Calculated properties

The reaction RuO4 → RuO3* + O* at a full inhibitor layer of 1-hexyne (bound by BuCCH → C6H9* + ½ H2; 6.1 per nm²), less one molecule per cell, on clean Cu(111) (lateral cell area: 1.48 nm²) was studied in r2SCAN+rVV10 (remark: not checked against measurements), where its reaction energy before product desorption, relative to the separated reactants equals -3.37 eV. Within rev-vdW-DF2, CHCHCHC* dissociation into CHCHC* + CH* on the silicon-terminated (210) surface of HfSi (b < c < a setting) (remark: this method missed its lab check) is found to have a barrier height from the adsorbed reactant to the transition state of 1.31 eV. Within HSE06 hybrid DFT, Pt$_{2}$Ba (Fd-3m, #227) (r2SCAN-optimized geometry) is found to have a ρ₀ × λ, isotropic constant electron mean free path of 29.5 ×10⁻¹⁶ Ω m². Cl_ad on free-standing ML β-Sb was studied in rev-vdW-DF2, where its q at E$_{F}$ = E$_{VBM}$ + E$_{g}$/2 equals -1 e.